Simulation summary

amorphous SiO2 with 4.1 OH per nm², reaction O-H* + O-GeMe3* → (O)2GeMe2* + CH4 (later ligand exchange; following O-H* + GeMe4 → O-GeMe3* + CH4; the grafted Ge is bonded to one O of the surface), 1.45 nm² cell by r²SCAN+rVV10 (remark: one patch of a glass that a learned potential made) => d_Ge–O (newly formed bond, final state) 1.83 Å